Computed values

With CCSD(T)//ωB97X-D3(BJ), we obtain for the gas-phase ion-pair formation e⁻ + EtCOOH → CH3CH2CO⁺ + OH⁻ + e⁻ (parent molecule: propionic acid) (remark: not checked against measurements) a thermochemical threshold energy at 0 K of 9.60 eV.